DFT results

| crystal | space group | theory | remark | formation enthalpy [eV atom⁻¹] |
|---|---|---|---|---|
| CoAs2O6 | P-31m | optPBE-vdW | - | -1.21 |
| V5C6 | Cmmm | r2SCAN | - | 0.15 |
| half-Heusler PbPtHf | - | RPA@r²SCAN | - | -0.72 |
| orthorhombic PdNa2S2 | Cmc2_1, orthorhombic | PET-OMat-S (machine-learned potential) | - | -0.86 |
| Fe2PdB2 | P4/mbm | LDA | - | -0.19 |
| orthorhombic SnCs2BrCl3I2 | Amm2, orthorhombic | HSE06 | - | -1.40 |
| tetragonal FeCs2F5 | P4/mmm, tetragonal | r2SCAN | - | -2.90 |
| rhombohedral ZrHfCSi | R3m, rhombohedral | TPSS | doubtful: it includes the strain energy of another functional's geometry | -0.82 |
| monoclinic Cd2Ge2As3P | C2, monoclinic | r2SCAN | - | -0.15 |
| Pd2FeCo | Imm2 | RPA@PBEsol | doubtful: it includes the strain energy of another functional's geometry | -0.06 |
| A15 PtNb3 | Pm-3n, cubic | TPSS | - | -0.37 |
| trigonal VSn2S3Te3 | P3m1, trigonal | rev-vdW-DF2 | - | -0.35 |
| Cu2InSn | Amm2 | HSE06 | doubtful: it includes the strain energy of another functional's geometry | 0.01 |
| Ga6P2AsSb3 | P3m1 | AM05 | doubtful: it includes the strain energy of another functional's geometry | -0.18 |
| orthorhombic Cs3H2F | Cmmm, orthorhombic | WC | - | -1.22 |
| trigonal Zn4SnMgO6 | P3, trigonal | PBEsol | - | -1.61 |